Computed values

When Ga2Sb2Te5Se (P1, #1) is calculated with DFT-HSE06, the mean electron mass is 0.61 m_e. When W3ZrS6Te2 (Imm2, #44) (-1% uniaxial strain along [001]) is calculated with HSE06+D3(BJ), the density of states within about 0.4 eV of the Fermi level is 0.238 states/eV per atom, the energy relative to the unstrained cell is 1.233 meV/atom and the uniaxial stress, positive in tension is -2.082 GPa. When Sc4AuAg2Cd (R-3m, #166) is calculated with DFT (LDA), the density of states within about 0.2 eV of the Fermi level is 0.959 states/eV per atom. We ran DFT-HSE06 on NbVO4 (Pmn21, #31) and found that its largest spin moment on one atom is 1.616 μB.